DFT results

Zr$_4$Mg$_3$ (space group P6$_3$/m) was studied in r2SCAN, where its lattice constant a equals 8.563 Å and its lattice constant c equals 5.005 Å.

Within HSE06, a neutral Cu vacancy (7-fold site) in Sc3Cu7Zn2 (space group C2/m) (36-atom cell, from the pure elements) (remark: doubtful: it includes the strain energy of another functional's geometry) is found to have a formation energy of 1.19 eV.

Within PBEsol, MnK$_2$I$_3$Cl$_3$ (space group Fmm2) is found to have a net magnetic moment of 0.34 μB/atom.

Within r2SCAN, the (110) face of GaRbCs$_2$F$_6$ (space group Fm$\bar{3}$m) (12.9 Å thick) is found to have a surface energy of 0.35 J/m2.

Within r2SCAN, substitutional zinc on the gallium site (8-fold site) in Ga$_3$PdPt$_4$Sr$_2$ (space group P$\bar{4}$m2) (1 of 12 replaced) is found to have a density of states within about 0.4 eV of the Fermi level of 0.388 states/eV per atom.

Sn2AsTe (space group R3m) was studied in r²SCAN+SOC, where its density of states within about 0.4 eV of the Fermi level equals 0.430 states/eV per atom.

Within PET-OMat-S (machine-learned potential), the (100) face of SnZn$_2$SiAs$_4$ (space group I$\bar{4}$2m) (11.4 Å thick) is found to have a surface energy of 0.67 J/m2.

CoZrSi (space group P2$_1$/m) was studied in MACE-MPA-0 (machine-learned potential), where its shear modulus (Hill average) equals 86.15 GPa, its Young's modulus (Hill average) equals 221.8 GPa, its Poisson's ratio (Hill average) equals 0.287, its longitudinal speed of sound in a polycrystal equals 6.609 km/s, its transverse speed of sound in a polycrystal equals 3.610 km/s and its elastic Debye temperature equals 486.8 K.

The (110) face of RhNbSb (space group F$\bar{4}$3m) (8.7 Å thick) was studied in PBEsol+DMFT, where its calculated band gap equals 0.00 eV.

Within r2SCAN, a neutral bismuth vacancy (6-fold site) in a sheet of Bi$_2$Te$_3$ (bismuth(III) telluride) (30 atoms per supercell) (remark: doubtful) is found to have a work function of 4.05 eV.

Within r²SCAN+D4, Ga$_3$In$_3$P$_2$As$_4$ (space group Pm) is found to have a hole mass (harmonic mean over directions) of 0.114 m_e and an energy of mixing from In3PAs2 and Ga3PAs2 in the Pm structure of 26.94 meV/atom.

Within r2SCAN, La substituting for Ba in Ba2ThAg2Se5 (space group C2/m) (1 in 6) (remark: doubtful) is found to have a net spin moment of the cell of 0.500 μB and a largest spin moment on one atom of 0.075 μB.

In experiments on undoped NiMoO4 (C2/m), the band gap is 2.2 eV. Substitutional iridium on the molybdenum site (site 2 of 2) in alpha-nickel(II) molybdate (space group C2/m) (1 of 4 replaced) was studied in TASK (remark: doubtful: the moment doesn't fit the electron count, so bands are partly filled on this k-mesh), where its calculated widest gap near the Fermi level equals 0.444 eV and its calculated gap between filled and empty levels equals 0.000 eV.

Within HSE06, LuKO$_2$ (space group P6$_3$/mmc) is found to have a calculated smallest direct gap of 5.335 eV.

Within r2SCAN, K substituting for Rb in RbMg4Bi3 (space group P4/mmm) (1 in 4) is found to have a lattice constant a of 4.805 Å, a lattice constant c of 11.34 Å, a mean distance from the doped site to its 20 nearest neighbours of 4.374 Å and a change in volume per atom of -0.556 %.

Within r2SCAN, substitutional zinc on the nickel site in Sn$_4$AuNi$_2$ (space group R$\bar{3}$m) (1 of 8 replaced) (remark: doubtful) is found to have a substitution energy of 0.97 eV.

The (100) face of Al$_2$Mn$_3$B$_2$ (space group Cmmm) (5.7 Å thick) was studied in HSE06, where its density of states within about 0.2 eV of the Fermi level equals 0.278 states/eV per atom and its spin polarisation near the Fermi level equals 1.62 %.

Within rVV10, WSnSe$_4$ (space group P2/m) (remark: doubtful: the cell and its end members may not have kept one structure) is found to have an energy of mixing from SnSe2 and WSe2 in the P-3m1 structure of 7.779 meV/atom.

Within r²SCAN+SOC, substitutional platinum on the nickel site in CuNi$_2$Ti (space group P4/mmm) (25% Pt substitution) is found to have a density of states within about 0.4 eV of the Fermi level of 0.447 states/eV per atom.

Within HSE12, the (001) surface of KAsF6 (space group C2/m) (4.2 Å film) is found to have an ionization energy of 11.61 eV.

The (110) face of AgY$_5$ (space group P4/mmm) (10.0 Å thick) was studied in HSE06 (remark: doubtful: it includes the strain energy of another functional's geometry), where its surface energy equals 0.92 J/m2.

Within r2SCAN, substitutional cobalt on the nickel site (site 3 of 3) in Ni$_5$Mn$_2$Ge (space group Pbam) (1 of 20 replaced) is found to have a substitution energy of 0.32 eV.

A neutral Zn-on-Bi antisite in La2CoZnBi (space group P4/mmm) (30-atom cell) was studied in r2SCAN, where its density of states within about 0.4 eV of the Fermi level equals 0.463 states/eV per atom.

A neutral rhodium vacancy in RhNiF$_6$ (space group R$\bar{3}$) (32 atoms per supercell) was studied in PBEsol (remark: doubtful: the moment doesn't fit the electron count, so bands are partly filled on this k-mesh), where its density of states within about 0.4 eV of the Fermi level equals 0.761 states/eV per atom, its spin polarisation near the Fermi level equals -49.47 %, its net spin moment of the cell equals 8.87 μB and its largest spin moment on one atom equals 1.752 μB.